First-principles data

* 5-layer stack of WSe2 in AbA BcB CbC BcB CbC stacking, stacking sequence read from the bottom up, capital letters denote anions: optB86b-vdW (remark: not checked against measurements) spacing between the facing atomic planes of layers 1 and 2 (from the bottom) 3.198 Å, spacing between the facing atomic planes of layers 2 and 3 (from the bottom) 3.189 Å, spacing between the facing atomic planes of layers 3 and 4 (from the bottom) 3.190 Å, spacing between the facing atomic planes of layers 4 and 5 (from the bottom) 3.189 Å
* 5-layer stack of BN in Ab Ca Bc Cb Ba stacking, stacking sequence read from the bottom up, capital letters denote anions: optB86b-vdW (remark: not checked against measurements) spacing between the facing atomic planes of layers 1 and 2 (from the bottom) 3.258 Å, spacing between the facing atomic planes of layers 2 and 3 (from the bottom) 3.247 Å, spacing between the facing atomic planes of layers 3 and 4 (from the bottom) 3.259 Å, spacing between the facing atomic planes of layers 4 and 5 (from the bottom) 3.255 Å
* 5-layer stack of WS2 in AbA CaC AcA BaB AbA stacking, stacking sequence read from the bottom up, capital letters denote anions: r2SCAN+rVV10 spacing between the facing atomic planes of layers 1 and 2 (from the bottom) 3.128 Å, spacing between the facing atomic planes of layers 2 and 3 (from the bottom) 3.126 Å, spacing between the facing atomic planes of layers 3 and 4 (from the bottom) 3.118 Å, spacing between the facing atomic planes of layers 4 and 5 (from the bottom) 3.135 Å